Simulation summary

When HfTiN2 in Pmmn is calculated with WC, the DOS within ~0.2 eV of E_F is 0.348 states/eV per atom.
When Ba6SiGeO2 in I-42m is calculated with SG4 (remark: doubtful: the cell and its end members may not have kept one structure), the E_mix (ref. Ba3GeO and Ba3SiO, both I4/mcm) is 0.041 meV per atom.
We ran LDA on the neutral N_i defect in Sc3GeN2 in P63/mmc (simulation box of 36 atoms) and found that its DOS within ~0.4 eV of E_F is 0.215 states/eV per atom.
We ran PBEsol on the neutral V_Cr defect in CrTi3C2N2 in P4mm (simulation box of 32 atoms) and found that its DOS within ~0.4 eV of E_F is 0.324 states/eV per atom, its electron spin polarization in an energy window around E_F is 6.86 %, its net μ_spin per cell is 2.3 Bohr magnetons and its maximum atom-resolved spin moment is 1.735 Bohr magnetons.